Formula	Symmetry	Method	Weighted surface energy of the Wulff shape [J/m^2]	Dominant facet family's share of the equilibrium crystal shape (ECS) area [%]	Wulff shape flatness	Elongation of the equilibrium crystal shape	Wulff crystal sphericity	Nanoparticle formation energy (size 5 nm) [eV/atom]
zirconium tin selenide ZrSn$_2$Se$_4$	Pbam	r2SCAN+rVV10	0.25	51	1.15	2.61	0.80	-0.844